gallium monobromide (GaBr) [No. 63], (010) surface
functional: r2SCAN+rVV10
semi-local DFT electron affinity (EA): 3.50 eV
VBM depth below vacuum (semi-local functional): 5.12 eV

trizinc diarsenate (Zn3(AsO4)2) [No. 14], (001) surface
functional: r2SCAN+rVV10
remark: a learned potential puts a cut that couldn't be used 0.13 J/m² lower
semi-local DFT electron affinity (EA): 4.38 eV
VBM depth below vacuum (semi-local functional): 7.38 eV

elemental boron (B) [No. 58], (112) surface
functional: r2SCAN+rVV10
remark: about 0.4 eV less on a face of like energy
semi-local DFT electron affinity (EA): 4.00 eV
VBM depth below vacuum (semi-local functional): 5.60 eV

Sc11Nb3O24 (scandium niobium oxide) [No. 1], (12-1) surface
functional: r2SCAN+rVV10
remark: a learned potential puts a cut that couldn't be used 0.21 J/m² lower
semi-local DFT electron affinity (EA): 3.34 eV
VBM depth below vacuum (semi-local functional): 7.06 eV

InAl2N3 (indium aluminum nitride) [No. 186], (10-10) surface
functional: r2SCAN+rVV10
semi-local DFT electron affinity (EA): 3.46 eV
VBM depth below vacuum (semi-local functional): 5.16 eV

BaGeS3 [No. 14], (100) surface
functional: r2SCAN+rVV10
semi-local DFT electron affinity (EA): 2.92 eV
VBM depth below vacuum (semi-local functional): 5.65 eV

MgZn2S3 (magnesium zinc sulfide) [No. 36], (100) surface
functional: r2SCAN+rVV10
semi-local DFT electron affinity (EA): 3.44 eV
VBM depth below vacuum (semi-local functional): 6.68 eV

Bi2O2(SO3) [No. 1], (11-1) surface
functional: r2SCAN+rVV10
semi-local DFT electron affinity (EA): 4.35 eV
VBM depth below vacuum (semi-local functional): 6.79 eV

InAl2P3 [Cc], (010) surface
functional: r2SCAN+rVV10
semi-local DFT electron affinity (EA): 3.87 eV
VBM depth below vacuum (semi-local functional): 5.76 eV

Na2Pb3S4 (sodium lead sulfide) [No. 12], (31-2) surface
functional: r2SCAN+rVV10
semi-local DFT electron affinity (EA): 3.03 eV
VBM depth below vacuum (semi-local functional): 4.64 eV

Cu2HgGeTeS3 [Cm], (110) surface
functional: r2SCAN+rVV10
remark: from the mean of two faces 0.7 eV apart; about 0.4 eV more on a face of like energy; a learned potential puts a cut that couldn't be used 0.08 J/m² lower
semi-local DFT electron affinity (EA): 4.62 eV
VBM depth below vacuum (semi-local functional): 4.84 eV

magnesium metasilicate (MgSiO3) [No. 15], (100) surface
functional: r²SCAN
remark: a learned potential puts a cut that couldn't be used 0.43 J/m² lower; the crystal distorts in a learned potential
semi-local DFT electron affinity (EA): 2.23 eV
VBM depth below vacuum (semi-local functional): 7.25 eV